crystal  system  method  remark  result
surface-hydroxylated (0001) α-Al2O3 (areal density of bridging OH = 15.3 nm⁻²)  C atom (bonded to 3 H and C; one of 4 alike) of intact adsorbed Hf(OEt)4, θ = 0.73 nm⁻²  r2SCAN ΔSCF on r2SCAN+rVV10 geometries  not checked against measurements  initial-state part of the C 1s shift (relative to C bonded to 3 H and C in gaseous Hf(OEt)4) 0.00 eV
baddeleyite-type HfO2  substitutional Sc on the Hf site paired with substitutional W on the Hf site, ground-state configuration in each charge state  DD-r2SCAN  not checked against measurements  defect relaxation volume for q = 0 -4.3 Å³